DFT results

tetragonal WOCl$_4$ (tungsten oxytetrachloride) (space group I4) | r2SCAN+rVV10 | nearest-neighbour W–O distance: 1.73 Å | nearest-neighbour W–Cl distance: 2.29 Å
orthorhombic Rb$_3$AsSe$_4$ (space group Pnma) | r2SCAN+rVV10 | rms displacement u$_{rms}$ of Rb along [100] at T = 298 K: 0.177 Å | √⟨u_b²⟩ of Rb at 298 K: 0.187 Å | rms vibrational amplitude of rubidium in the c direction at 298 K: 0.172 Å | rms displacement u$_{rms}$ of As along [100] at T = 298 K: 0.129 Å | √⟨u_b²⟩ of As at 298 K: 0.131 Å | rms vibrational amplitude of arsenic in the c direction at 298 K: 0.127 Å
cubic MnNa$_6$Cl$_8$ (space group Fm$\bar{3}$m) | r2SCAN+U | mean vibrational wavenumber of the Na sublattice: 156 cm-1 | mean vibrational wavenumber of the Mn sublattice: 147 cm-1 | mean vibrational wavenumber of the Cl sublattice: 148 cm-1
V$_3$Ba$_5$O$_{12}$F apatite | r²SCAN | static dielectric constant κ: 10.4